{"formula": "In₃NAsSb", "sg": "Imm2", "case": "C at the N position, 1 out of 5", "xc": "HSE06 hybrid DFT", "density of states within about 0.4 eV of the Fermi energy [states/eV per atom]": 0.145}